Computed values

| crystal | symmetry | functional | result |
|---|---|---|---|
| tetragonal HfZrN₂O | I4mm | PBEsol | Hill shear modulus 40.77 GPa; Young's modulus (Voigt–Reuss–Hill average) 112.8 GPa; C11 196.9 GPa; C12 138.0 GPa; C13 129.6 GPa |
| tetragonal LaAu₅Zn | I4̄m2 | PET-OMat-S (machine-learned potential) | Hill shear modulus 18.38 GPa; Young's modulus (Voigt–Reuss–Hill average) 52.08 GPa; C11 120.7 GPa; C12 106.9 GPa; C13 76.98 GPa; C33 172.8 GPa |
| tetragonal Sr₂Pd | I4/mmm | MACE-MPA-0 (machine-learned potential) | Hill shear modulus 10.07 GPa; Young's modulus (Voigt–Reuss–Hill average) 26.04 GPa; C11 53.53 GPa; C12 10.11 GPa; C13 8.51 GPa; C33 32.87 GPa |
| monoclinic K₂TlGaSe₆ | Cm | PBEsol | Hill shear modulus 9.89 GPa; Young's modulus (Voigt–Reuss–Hill average) 25.42 GPa; highest zone-center phonon frequency of the computed cell 196.5 cm-1; ν_VRH 0.285; polycrystalline longitudinal sound velocity 2.593 km s⁻¹; polycrystalline transverse sound velocity 1.421 km s⁻¹ |
| tetragonal Hg₄SeSPo₂ | I4̄ | PET-MAD-S 1.6+D3(BJ) (machine-learned potential) | Hill shear modulus 9.03 GPa; Young's modulus (Voigt–Reuss–Hill average) 25.38 GPa; C11 51.66 GPa; C12 41.93 GPa; C13 41.59 GPa; C33 48.05 GPa |
| Hf3VC4 | Pm-3m | PET-OMAD-S (machine-learned potential) | Hill shear modulus 162.0 GPa; Young's modulus (Voigt–Reuss–Hill average) 396.6 GPa; C11 539.9 GPa; C12 89.25 GPa; C44 129.6 GPa; ν_VRH 0.224 |
| rhombohedral Hf₃Zr₃AuSn | R3 | PET-OMat-S (machine-learned potential) | Hill shear modulus 61.46 GPa; Young's modulus (Voigt–Reuss–Hill average) 156.1 GPa; highest zone-center phonon frequency of the computed cell 232.9 cm-1; energy of mixing ΔE_mix (reference states: Zr₆AuSn and Hf₆AuSn, both in space group Pm3̄) 3.761 meV per atom; ν_VRH 0.270; polycrystalline longitudinal sound velocity 4.220 km s⁻¹ |
| NaYIn2Cl6 | R3 | SevenNet-0 (machine-learned potential) | Hill shear modulus 5.96 GPa; Young's modulus (Voigt–Reuss–Hill average) 16.03 GPa; C11 28.86 GPa; C12 18.00 GPa; C13 12.93 GPa; C33 17.98 GPa |
| rhombohedral Au₂In₃Ag | R3m | PET-OMAD-S (machine-learned potential) | Hill shear modulus 7.95 GPa; Young's modulus (Voigt–Reuss–Hill average) 23.01 GPa; C11 88.69 GPa; C12 67.90 GPa; C13 64.84 GPa; C33 89.08 GPa |
| trigonal In₅GaP₄Sb₂ | P3m1 | PET-MAD-S 1.6 (machine-learned potential) | Hill shear modulus 26.73 GPa; Young's modulus (Voigt–Reuss–Hill average) 69.24 GPa; C11 92.60 GPa; C12 37.16 GPa; C13 33.53 GPa; C33 114.7 GPa |
| trigonal HfZr₂O₆ | P3̄1m | MACE-MPA-0+D3(BJ) (machine-learned potential) | Hill shear modulus 96.03 GPa; Young's modulus (Voigt–Reuss–Hill average) 248.4 GPa; C11 359.2 GPa; C12 169.0 GPa; C13 151.5 GPa; C33 216.3 GPa |
| LaPdPt4 | Cmmm | MACE-MPA-0 (machine-learned potential) | Hill shear modulus 61.28 GPa; Young's modulus (Voigt–Reuss–Hill average) 163.7 GPa; ν_VRH 0.335; polycrystalline longitudinal sound velocity 4.080 km s⁻¹; polycrystalline transverse sound velocity 2.032 km s⁻¹; Debye temperature from elastic constants 253.8 K |
| rhombohedral SiSbH | R3m | rev-vdW-DF2 | Hill shear modulus 14.95 GPa; Young's modulus (Voigt–Reuss–Hill average) 35.79 GPa; C11 88.96 GPa; C12 19.29 GPa; C13 10.02 GPa |
| CdHgZnSe3 | Cm | Stillinger-Weber (force field) | Hill shear modulus 25.26 GPa; Young's modulus (Voigt–Reuss–Hill average) 66.07 GPa; highest zone-center phonon frequency of the computed cell 313.1 cm-1; energy of mixing ΔE_mix (reference states: Hg₂ZnSe₃ and Cd₂ZnSe₃, both in space group P3m1) 0.132 meV per atom; ν_VRH 0.308; polycrystalline longitudinal sound velocity 3.729 km s⁻¹ |
| monoclinic ScGa₂AlN₄ | P2/m | PBEsol | Hill shear modulus 136.6 GPa; Young's modulus (Voigt–Reuss–Hill average) 342.4 GPa; ν_VRH 0.253; polycrystalline longitudinal sound velocity 8.461 km s⁻¹; polycrystalline transverse sound velocity 4.865 km s⁻¹ |
| orthorhombic MoAl₅ | Amm2 | EAM (force field) | Hill shear modulus 23.10 GPa; Young's modulus (Voigt–Reuss–Hill average) 62.96 GPa; ν_VRH 0.363; polycrystalline longitudinal sound velocity 5.361 km s⁻¹; polycrystalline transverse sound velocity 2.487 km s⁻¹; Debye temperature from elastic constants 323.6 K |